tetragonal CuAgAlFeS4 [I-4] (1 + 1 superlattice) was studied in DFT-HSE06 (remark: not the ground state), where its largest spin moment on one atom equals 3.824 μB.
LaBrClI [Pm] (3 + 3 superlattice) was studied in revTPSS (remark: doubtful: it includes the strain energy of another functional's geometry), where its energy of formation equals -2.12 eV per atom.
tetragonal BaSrCd2Sb4 [P4mm] (3 + 3 superlattice) was studied in SG4, where its calculated band gap equals 0.00 eV.
tetragonal Na2SrCaSb2 [P-4m2] (4 + 4 superlattice) was studied in DFT-r2SCAN, where its calculated band gap equals 1.87 eV.
Within DFT (LDA), MnNi4Cu3 [P4/mmm] is found to have a density of states within about 0.4 eV of the Fermi level of 0.935 states/eV per atom, a spin polarisation near the Fermi level of 23.35 % and a largest spin moment on one atom of 2.534 μB.
rhombohedral Pt2CoNi2Al3 [R3m] was studied in HISS, where its density of states within about 0.4 eV of the Fermi level equals 0.221 states/eV per atom, its spin polarisation near the Fermi level equals -1.03 % and its largest spin moment on one atom equals 2.442 μB.
triclinic Mg2Sn2SbPAs2 [P1] (1 + 1 superlattice) was studied in PET-MAD-S 1.6+D3(BJ) (machine-learned potential), where its bulk modulus equals 50 GPa.
hexagonal MnIr3 [P6_3/mmc] was studied in MS2 (remark: not the ground state), where its density of states within about 0.4 eV of the Fermi level equals 1.049 states/eV per atom, its spin polarisation near the Fermi level equals 47.74 % and its largest spin moment on one atom equals 2.874 μB.
Al2S2Te [I41md] was studied in DFT-PBEsol, where its energy of formation equals -0.86 eV per atom.
Within DD-RSH-CAM, trigonal BaSrMg2P2H2 [P3m1] (1 + 1 superlattice) is found to have a calculated band gap of 2.46 eV.
Within LAK, orthorhombic Mg2Pd3Au3 [Pmm2] (1 + 1 superlattice) is found to have a density of states within about 0.4 eV of the Fermi level of 0.311 states/eV per atom.
tetragonal Ta4VWMn2 [P4/mmm] (1 + 1 superlattice) was studied in optB88-vdW (remark: doubtful: it includes the strain energy of another functional's geometry), where its energy of formation equals -0.14 eV per atom.
Within DFT-r2SCAN, tetragonal Lu6InPbC2 [P4/mmm] (1 + 1 superlattice) is found to have an energy of formation of -0.74 eV per atom.
Within MACE-MPA-0 (machine-learned potential), tetragonal SrCaGe2N2 [P4mm] (1 + 1 superlattice) is found to have a volume of 17.6 Å³ per atom.
Within r2SCAN+D3(BJ)-ATM, monoclinic RbHTe [P2_1/m] is found to have a mean electronic relative permittivity of 3.241 and a long-wavelength refractive index (mean over directions) of 1.800.
Within DFT-r2SCAN, tetragonal ZnGa2Se2S2 [P-42m] (2 + 2 superlattice) is found to have a mean electron mass of 0.20 electron masses.